{"compound": "Cl6 Cs1 K2 Na3", "space_group": "C2/m", "method": "r2SCAN+rVV10 shifted to the HSE06 gap", "long-wavelength limit of the optical refractive index n_∞": 1.59, "electronic dielectric constant": 2.52, "refractive index at 589 nm": 1.60, "Δn (long-wavelength limit)": 0.006, "double refraction for 589 nm light": 0.007, "ν_d": 49}
{"compound": "I4 Sc1 Tl1", "space_group": "C2/m", "method": "r2SCAN+rVV10 shifted to the HSE06 gap", "long-wavelength limit of the optical refractive index n_∞": 2.28, "electronic dielectric constant": 5.18, "refractive index at 589 nm": 2.47, "Δn (long-wavelength limit)": 0.201, "double refraction for 589 nm light": 0.317, "energy at which direct absorption first reaches 1 per micrometre [eV]": 2.50}
{"compound": "H1 K3 Po1", "space_group": "Pm-3m", "method": "r2SCAN+rVV10 shifted to the HSE06 gap", "long-wavelength limit of the optical refractive index n_∞": 2.02, "electronic dielectric constant": 4.10, "refractive index at 589 nm": 2.16, "ν_d": 9.4, "energy at which direct absorption first reaches 1 per micrometre [eV]": 3.38, "calculated blueshift of the absorption onset from the bandgap [eV]": 0.01}
{"compound": "Rb3Tl3CrCl8", "space_group": "C2/m", "method": "r2SCAN+U+rVV10 shifted to the HSE06 gap", "long-wavelength limit of the optical refractive index n_∞": 1.70, "electronic dielectric constant": 2.87, "refractive index at 589 nm": 1.72, "Δn (long-wavelength limit)": 0.037, "double refraction for 589 nm light": 0.040, "ν_d": 34}
{"compound": "Cr2 Mo1 O6 Si1", "space_group": "P1", "method": "r2SCAN+U shifted to the HSE06 gap", "long-wavelength limit of the optical refractive index n_∞": 2.18, "electronic dielectric constant": 4.77, "refractive index at 589 nm": 2.30, "Δn (long-wavelength limit)": 0.065, "double refraction for 589 nm light": 0.141, "energy at which direct absorption first reaches 1 per micrometre [eV]": 2.47}
{"compound": "C24H24O2S6", "space_group": "P-1", "method": "r2SCAN+rVV10 shifted to the HSE06 gap", "long-wavelength limit of the optical refractive index n_∞": 2.81, "electronic dielectric constant": 7.90, "refractive index at 589 nm": 2.02, "Δn (long-wavelength limit)": 2.308, "double refraction for 589 nm light": 1.608, "energy at which direct absorption first reaches 1 per micrometre [eV]": 0.84}
{"compound": "La2MgMnO6", "space_group": "C2/m", "method": "r2SCAN+U shifted to the HSE06 gap", "long-wavelength limit of the optical refractive index n_∞": 2.19, "electronic dielectric constant": 4.78, "refractive index at 589 nm": 2.25, "Δn (long-wavelength limit)": 0.034, "double refraction for 589 nm light": 0.035, "ν_d": 26}
{"compound": "MnSc2Se2S2", "space_group": "Cm", "method": "r2SCAN shifted to the HSE06 gap", "long-wavelength limit of the optical refractive index n_∞": 2.76, "electronic dielectric constant": 7.60, "refractive index at 589 nm": 3.20, "Δn (long-wavelength limit)": 0.075, "double refraction for 589 nm light": 0.263, "energy at which direct absorption first reaches 1 per micrometre [eV]": 2.10}
{"compound": "Br8 Ca2 Mn1 Na1", "space_group": "P2/m", "method": "r2SCAN+U+rVV10 shifted to the HSE06 gap", "long-wavelength limit of the optical refractive index n_∞": 2.05, "electronic dielectric constant": 4.22, "refractive index at 589 nm": 1.88, "Δn (long-wavelength limit)": 0.370, "double refraction for 589 nm light": 0.289, "energy at which direct absorption first reaches 1 per micrometre [eV]": 1.25}
{"compound": "Co1 Fe1 K1 O8 P2", "space_group": "P21/c", "method": "r2SCAN+U shifted to the HSE06 gap", "long-wavelength limit of the optical refractive index n_∞": 1.71, "electronic dielectric constant": 2.94, "refractive index at 589 nm": 1.75, "Δn (long-wavelength limit)": 0.034, "double refraction for 589 nm light": 0.045, "ν_d": 24}
{"compound": "Cd7 P10", "space_group": "Fdd2", "method": "r2SCAN shifted to the HSE06 gap", "long-wavelength limit of the optical refractive index n_∞": 3.26, "electronic dielectric constant": 10.6, "refractive index at 589 nm": 3.96, "Δn (long-wavelength limit)": 0.053, "double refraction for 589 nm light": 0.040, "energy at which direct absorption first reaches 1 per micrometre [eV]": 1.98}
{"compound": "H4 Pd1 Rb2", "space_group": "P42/mnm", "method": "r2SCAN shifted to the HSE06 gap", "long-wavelength limit of the optical refractive index n_∞": 1.70, "electronic dielectric constant": 2.88, "refractive index at 589 nm": 1.75, "Δn (long-wavelength limit)": 0.023, "double refraction for 589 nm light": 0.021, "ν_d": 20}